Simulation summary

Calculations on orthorhombic FeMg3O4 (Fmmm, no. 69) with r2SCAN+U yield a Fe 3d PDOS per atom integrated over occupied states of 6.2, an occupied Fe 3d band center relative to the valence band maximum of -3.52 eV, an O 2p PDOS per atom integrated over occupied states of 5.5 and an occupied O 2p band center relative to the valence band maximum of -4.13 eV.
Calculations on Ti5VGa6 (Immm) with r2SCAN yield a Ti 3d PDOS per atom integrated over occupied states of 3.0, a centroid of the occupied Ti 3d PDOS (EF = 0) of -1.59 eV, a V 3d PDOS per atom integrated over occupied states of 3.9, a centroid of the occupied V 3d PDOS (EF = 0) of -1.60 eV, a Ga 4s PDOS per atom integrated over occupied states of 1.1 and a centroid of the occupied Ga 4s PDOS (EF = 0) of -7.09 eV.
With r2SCAN, we obtain for Sr3MgSb2O9 (P-3m1) a Sb 5s PDOS per atom integrated over occupied states of 0.6, an occupied Sb 5s band center relative to the valence band maximum of -8.20 eV, a Sb 5p PDOS per atom integrated over occupied states of 1.0, an occupied Sb 5p band center relative to the valence band maximum of -4.75 eV, an O 2p PDOS per atom integrated over occupied states of 5.2 and an occupied O 2p band center relative to the valence band maximum of -2.17 eV.
Calculations on orthorhombic CoHfB3 (Cmcm, no. 63) with r2SCAN yield a Hf 5d PDOS per atom integrated over occupied states of 3.1, a centroid of the occupied Hf 5d PDOS (EF = 0) of -4.38 eV, a Co 3d PDOS per atom integrated over occupied states of 7.8, a centroid of the occupied Co 3d PDOS (EF = 0) of -2.09 eV, a B 2p PDOS per atom integrated over occupied states of 2.5 and a centroid of the occupied B 2p PDOS (EF = 0) of -5.03 eV.
Calculations on orthorhombic Ga3Sc7N2 (Cmmm, no. 65) with r2SCAN yield a Sc 3d PDOS per atom integrated over occupied states of 1.7, a centroid of the occupied Sc 3d PDOS (EF = 0) of -2.20 eV, a Ga 4s PDOS per atom integrated over occupied states of 1.2, a centroid of the occupied Ga 4s PDOS (EF = 0) of -6.49 eV, a Ga 4p PDOS per atom integrated over occupied states of 2.7 and a centroid of the occupied Ga 4p PDOS (EF = 0) of -1.97 eV.
Calculations on rhombohedral In2PbCaO6 (R3, no. 146) with r2SCAN yield a Pb 6s PDOS per atom integrated over occupied states of 0.9, an occupied Pb 6s band center relative to the valence band maximum of -6.43 eV, a Pb 6p PDOS per atom integrated over occupied states of 0.9, an occupied Pb 6p band center relative to the valence band maximum of -2.80 eV, an In 5s PDOS per atom integrated over occupied states of 0.6 and an occupied In 5s band center relative to the valence band maximum of -4.36 eV.
With r2SCAN, we obtain for monoclinic AcN2O6Br (C2/c, no. 15) an Ac 6d PDOS per atom integrated over occupied states of 1.1, an occupied Ac 6d band center relative to the valence band maximum of -3.90 eV, an Ac 5f PDOS per atom integrated over occupied states of 0.4, an occupied Ac 5f band center relative to the valence band maximum of -3.23 eV, a N 2p PDOS per atom integrated over occupied states of 1.8 and an occupied N 2p band center relative to the valence band maximum of -8.31 eV.
With r2SCAN, we obtain for monoclinic AgLaP4O12 (P21/c, no. 14) an Ag 4d PDOS per atom integrated over occupied states of 10, an occupied Ag 4d band center relative to the valence band maximum of -0.69 eV, a La 5d PDOS per atom integrated over occupied states of 1.0, an occupied La 5d band center relative to the valence band maximum of -4.52 eV, a La 4f PDOS per atom integrated over occupied states of 0.2 and an occupied La 4f band center relative to the valence band maximum of -3.20 eV.
With r2SCAN+rVV10, we obtain for cubic TaFr2Br6 (Fm-3m, no. 225) a Ta 5d PDOS per atom integrated over occupied states of 3.5, a Br 4p PDOS per atom integrated over occupied states of 5.4 and an occupied Br 4p band center relative to the valence band maximum of -3.67 eV.
Calculations on monoclinic GaY4SeS2 (P2/m, no. 10) with r2SCAN yield an Y 4d PDOS per atom integrated over occupied states of 2.1, a Ga 4s PDOS per atom integrated over occupied states of 1.2, a centroid of the occupied Ga 4s PDOS (EF = 0) of -6.20 eV, a Ga 4p PDOS per atom integrated over occupied states of 2.5, a centroid of the occupied Ga 4p PDOS (EF = 0) of -1.32 eV and a Se 4p PDOS per atom integrated over occupied states of 4.6.
Calculations on monoclinic Fe4B6O12S (Cm, no. 8) with r2SCAN+U yield a Fe 3d PDOS per atom integrated over occupied states of 6.2, an occupied Fe 3d band center relative to the valence band maximum of -3.49 eV, a B 2p PDOS per atom integrated over occupied states of 1.1, an occupied B 2p band center relative to the valence band maximum of -7.67 eV, an O 2p PDOS per atom integrated over occupied states of 5.0 and an occupied O 2p band center relative to the valence band maximum of -5.15 eV.
With r2SCAN, we obtain for tetragonal PtSrSi3 (I4mm, no. 107) a Pt 5d PDOS per atom integrated over occupied states of 9.0, a centroid of the occupied Pt 5d PDOS (EF = 0) of -4.56 eV, a Si 3p PDOS per atom integrated over occupied states of 2.9 and a centroid of the occupied Si 3p PDOS (EF = 0) of -3.86 eV.
With r2SCAN, we obtain for monoclinic Pt2MgSr8 (C2/m, no. 12) a Pt 5d PDOS per atom integrated over occupied states of 9.6 and a centroid of the occupied Pt 5d PDOS (EF = 0) of -2.89 eV.
Calculations on cubic Zn2TiHf (Fm-3m, no. 225) with r2SCAN yield a Hf 5d PDOS per atom integrated over occupied states of 3.8, a centroid of the occupied Hf 5d PDOS (EF = 0) of -2.05 eV, a Ti 3d PDOS per atom integrated over occupied states of 3.1, a centroid of the occupied Ti 3d PDOS (EF = 0) of -1.35 eV, a Zn 3d PDOS per atom integrated over occupied states of 9.9 and a centroid of the occupied Zn 3d PDOS (EF = 0) of -7.41 eV.
Calculations on tetragonal In3Pd2Rh (P4/mmm, no. 123) with r2SCAN yield a Rh 4d PDOS per atom integrated over occupied states of 8.5, a centroid of the occupied Rh 4d PDOS (EF = 0) of -2.52 eV, a Pd 4d PDOS per atom integrated over occupied states of 9.4, a centroid of the occupied Pd 4d PDOS (EF = 0) of -3.39 eV, an In 5s PDOS per atom integrated over occupied states of 1.0 and a centroid of the occupied In 5s PDOS (EF = 0) of -6.94 eV.
Calculations on monoclinic RhBaF5 (C2/c, no. 15) with r2SCAN yield a Ba 5p PDOS per atom integrated over occupied states of 5.9, an occupied Ba 5p band center relative to the valence band maximum of -11.04 eV, a Rh 4d PDOS per atom integrated over occupied states of 7.0, an occupied Rh 4d band center relative to the valence band maximum of -1.98 eV, a F 2p PDOS per atom integrated over occupied states of 5.7 and an occupied F 2p band center relative to the valence band maximum of -4.19 eV.
Calculations on orthorhombic SnRhLa3 (Pnma, no. 62) with r2SCAN yield a Sn 5s PDOS per atom integrated over occupied states of 1.4, a centroid of the occupied Sn 5s PDOS (EF = 0) of -6.91 eV, a Sn 5p PDOS per atom integrated over occupied states of 3.0 and a centroid of the occupied Sn 5p PDOS (EF = 0) of -1.49 eV.
With r2SCAN, we obtain for tetragonal Bi2AlTi4 (I4/mcm, no. 140) a Ti 3d PDOS per atom integrated over occupied states of 2.9, a centroid of the occupied Ti 3d PDOS (EF = 0) of -1.58 eV, an Al 3p PDOS per atom integrated over occupied states of 2.6, a centroid of the occupied Al 3p PDOS (EF = 0) of -2.89 eV, a Bi 6s PDOS per atom integrated over occupied states of 1.7 and a centroid of the occupied Bi 6s PDOS (EF = 0) of -11.44 eV.
With r2SCAN, we obtain for tetragonal SnIrNiLaP (P4/nmm, no. 129) a P 3p PDOS per atom integrated over occupied states of 3.7 and a centroid of the occupied P 3p PDOS (EF = 0) of -3.98 eV.
With r2SCAN, we obtain for monoclinic Ga4CoFeSc2 (Pm, no. 6) a Ga 4s PDOS per atom integrated over occupied states of 1.1, a centroid of the occupied Ga 4s PDOS (EF = 0) of -6.79 eV, a Ga 4p PDOS per atom integrated over occupied states of 2.5 and a centroid of the occupied Ga 4p PDOS (EF = 0) of -3.11 eV.
With r2SCAN, we obtain for Mg3AuGa (C2/m) an Au 5d PDOS per atom integrated over occupied states of 9.8, a centroid of the occupied Au 5d PDOS (EF = 0) of -5.24 eV, a Ga 4s PDOS per atom integrated over occupied states of 1.5, a centroid of the occupied Ga 4s PDOS (EF = 0) of -6.50 eV, a Ga 4p PDOS per atom integrated over occupied states of 3.4 and a centroid of the occupied Ga 4p PDOS (EF = 0) of -2.82 eV.
Calculations on orthorhombic Sn2GaInAu4 (Imma, no. 74) with r2SCAN yield a Sn 5p PDOS per atom integrated over occupied states of 2.4 and a centroid of the occupied Sn 5p PDOS (EF = 0) of -3.56 eV.
With r2SCAN, we obtain for monoclinic OsLa2NaO6 (P21/c, no. 14) an O 2p PDOS per atom integrated over occupied states of 4.9 and an occupied O 2p band center relative to the valence band maximum of -3.37 eV.
With r2SCAN, we obtain for orthorhombic RuNiZrSc (Pmmm, no. 47) a Ru 4d PDOS per atom integrated over occupied states of 7.5 and a centroid of the occupied Ru 4d PDOS (EF = 0) of -2.53 eV.
With r2SCAN+U, we obtain for ZnCoFe4O8 (R3m) an O 2p PDOS per atom integrated over occupied states of 5.2 and an occupied O 2p band center relative to the valence band maximum of -3.83 eV.
Calculations on tetragonal Sn2PdRhCa (P4/nmm, no. 129) with r2SCAN yield a Rh 4d PDOS per atom integrated over occupied states of 8.5, a centroid of the occupied Rh 4d PDOS (EF = 0) of -2.39 eV, a Pd 4d PDOS per atom integrated over occupied states of 9.4, a centroid of the occupied Pd 4d PDOS (EF = 0) of -3.41 eV, a Sn 5s PDOS per atom integrated over occupied states of 1.4 and a centroid of the occupied Sn 5s PDOS (EF = 0) of -7.70 eV.
Calculations on C5H4N2O7U (P21/c) with r2SCAN+rVV10 yield an O 2p PDOS per atom integrated over occupied states of 4.6, an occupied O 2p band center relative to the valence band maximum of -2.66 eV, a N 2p PDOS per atom integrated over occupied states of 3.3, an occupied N 2p band center relative to the valence band maximum of -4.48 eV, a H 1s PDOS per atom integrated over occupied states of 0.5 and an occupied H 1s band center relative to the valence band maximum of -6.48 eV.
Calculations on orthorhombic Ga3Fe5Si2 (Cmcm, no. 63) with r2SCAN yield a Fe 3d PDOS per atom integrated over occupied states of 6.8, a centroid of the occupied Fe 3d PDOS (EF = 0) of -2.77 eV, a Ga 4s PDOS per atom integrated over occupied states of 1.1, a centroid of the occupied Ga 4s PDOS (EF = 0) of -7.02 eV, a Ga 4p PDOS per atom integrated over occupied states of 2.3 and a centroid of the occupied Ga 4p PDOS (EF = 0) of -4.09 eV.
Calculations on tetragonal Al8La (I4/mmm, no. 139) with r2SCAN yield a La 5d PDOS per atom integrated over occupied states of 2.8, a centroid of the occupied La 5d PDOS (EF = 0) of -2.49 eV, a La 4f PDOS per atom integrated over occupied states of 0.2, a centroid of the occupied La 4f PDOS (EF = 0) of -1.13 eV, an Al 3p PDOS per atom integrated over occupied states of 2.0 and a centroid of the occupied Al 3p PDOS (EF = 0) of -4.05 eV.
With r2SCAN, we obtain for monoclinic Pt4RhLa7 (Cm, no. 8) a Pt 5d PDOS per atom integrated over occupied states of 8.9 and a centroid of the occupied Pt 5d PDOS (EF = 0) of -3.66 eV.
With r2SCAN+rVV10, we obtain for monoclinic AgY4TeSe2 (P2/m, no. 10) an Ag 4d PDOS per atom integrated over occupied states of 9.7, a centroid of the occupied Ag 4d PDOS (EF = 0) of -5.41 eV, an Y 4d PDOS per atom integrated over occupied states of 2.2, a centroid of the occupied Y 4d PDOS (EF = 0) of -2.87 eV, a Te 5s PDOS per atom integrated over occupied states of 1.6 and a centroid of the occupied Te 5s PDOS (EF = 0) of -12.69 eV.
Calculations on monoclinic GeSi2As3 (C2/m, no. 12) with r2SCAN+rVV10 yield a Ge 4s PDOS per atom integrated over occupied states of 1.3, an occupied Ge 4s band center relative to the valence band maximum of -9.31 eV, a Ge 4p PDOS per atom integrated over occupied states of 2.6, a Si 3p PDOS per atom integrated over occupied states of 2.5, an As 4s PDOS per atom integrated over occupied states of 1.7 and an occupied As 4s band center relative to the valence band maximum of -10.63 eV.